{"compound": "Rb2PaUS6", "space_group": "Fm-3m", "method": "r²SCAN+rVV10", "U-site μ_spin magnitude (incl. SOC) [Bohr magnetons]": 1.07}
{"compound": "CsPbMgCl6", "space_group": "P312", "method": "r²SCAN+rVV10", "Pb-site μ_spin magnitude (incl. SOC) [Bohr magnetons]": 0.19}
{"compound": "Cs2Pu3O8(TeO3)2", "space_group": "P-1", "method": "r2SCAN", "Pu-site μ_spin magnitude (incl. SOC) [Bohr magnetons]": 1.53, "total spin moment M_spin with spin–orbit coupling (SOC) [μB per formula unit]": 1.88}
{"compound": "Ti2IrPdGa2", "space_group": "P-6m2", "method": "r2SCAN", "Ti-site μ_spin magnitude (incl. SOC) [Bohr magnetons]": 0.35}
{"compound": "Li3Mg2USe6", "space_group": "C2/m", "method": "r2SCAN", "U-site μ_spin magnitude (incl. SOC) [Bohr magnetons]": 1.22}
{"compound": "Na2PuSnCl8", "space_group": "P2/m", "method": "r²SCAN+U", "Pu-site μ_spin magnitude (incl. SOC) [Bohr magnetons]": 4.50, "Sn-site μ_spin magnitude (incl. SOC) [Bohr magnetons]": 0.21}
{"compound": "PbCr3(BO3)4", "space_group": "R32", "method": "r²SCAN+U", "Cr-site μ_spin magnitude (incl. SOC) [Bohr magnetons]": 2.36, "total spin moment M_spin with spin–orbit coupling (SOC) [μB per formula unit]": 8.00}
{"compound": "Rh5Pt6Cu", "space_group": "Immm", "method": "r2SCAN", "Pt-site μ_spin magnitude (incl. SOC) [Bohr magnetons]": 0.18, "total spin moment M_spin with spin–orbit coupling (SOC) [μB per formula unit]": 3.15}